PBEsol gives KAg3ClF5 in Pm, #6 an average volume per atom of 17.6 Å³/atom.
HSE06 gives K2SeSO8 in P1, #1 (remark: doubtful: it relaxed to a cell whose proportions differ from the given one's by over 8%) an average volume per atom of 17.2 Å³/atom.
r2SCAN predicts that MgAgPdAl2 in P-1 has an average volume per atom of 16.6 Å³/atom.
PBEsol gives CoNiInSb in P2_1, #4 an average volume per atom of 15.5 Å³/atom.
PBEsol predicts that Cs2PdS2 in Cmc2_1, #36 has an average volume per atom of 28.9 Å³/atom.
PET-OMat-S (machine-learned potential) predicts that Ba3Au2In7 in R-3m, #166 has an average volume per atom of 29.2 Å³/atom.
r2SCAN gives Rh2ZnGe in Fm-3m, #225 an average volume per atom of 13.5 Å³/atom.
MACE-MPA-0 (machine-learned potential) gives Sc6FeZn5 in Immm, #71 an average volume per atom of 18.1 Å³/atom.
r2SCAN+rVV10 predicts that Cu2MoSe4 in P-42m, #111 has an average volume per atom of 23.8 Å³/atom.
r2SCAN+D3(BJ) gives Ga2AsSb in P2_1, #4 an average volume per atom of 20.6 Å³/atom.
bond-order (force field) gives CdZn3Te4 in R3m, #160 an average volume per atom of 28.9 Å³/atom.
BLYP gives SrNi2Mg3 in P6/mmm, #191 an average volume per atom of 21.5 Å³/atom.